crystal; space group; theory; net magnetic moment [μB per atom]
Ag2CuPtO4; P2/m; DFT (r2SCAN); 0.00